Simulation summary

| crystal | space group | system | functional | result |
|---|---|---|---|---|
| Ca2AgPd3Al4 | P-4m2 | - | revTPSS | DOS within ~0.2 eV of E_F 0.553 states/eV per atom |
| TiPtSi2 | Pmmm | -3% uniaxial strain along [010], other dimensions held | BLYP | DOS within ~0.2 eV of E_F 0.545 states/eV per atom; average v_F 4.730 10⁵ m/s |